Calculated properties

At the r²SCAN level, a Ga atom (bonded to 4 O; 3.28 Å from the defect) at an O vacancy (charge +2; the missing O was bonded to 2 In and 1 Ga; nearest metals In at 2.1 Å, In at 2.3 Å, Ga at 2.7 Å, Ga at 3.3 Å and Ga at 3.9 Å) in a-InGaZnO4 at a low density of 4.75 g/cm³ (remark: not checked against measurements; a learned potential made the glass; without the cell's charged background, about 0.2 eV higher per unit of positive charge; with the core hole its sign may differ) shows an initial-state chemical shift of the Ga 1s binding energy from its mean in the defect-free film of -0.06 eV and an initial-state Ga 1s core-level shift (CLS) from the same atom's binding energy in the pristine structure of 0.07 eV.

At the r²SCAN level, a Ga atom (bonded to 5 O; 3.22 Å from the defect) at an O vacancy holding one H (charge +1; as H on metal; the missing O was bonded to 4 Ga; nearest metals Ga at 1.8 Å, Ga at 2.1 Å, Ga at 2.2 Å, Ga at 2.3 Å and Ga at 3.4 Å) in amorphous Ga2O3 (remark: not checked against measurements; a learned potential made the glass; without the cell's charged background, about 0.2 eV higher per unit of positive charge; with the core hole its sign may differ) shows an initial-state chemical shift of the Ga 1s binding energy from its mean in the defect-free film of 0.31 eV and an initial-state Ga 1s core-level shift (CLS) from the same atom's binding energy in the pristine structure of 0.08 eV.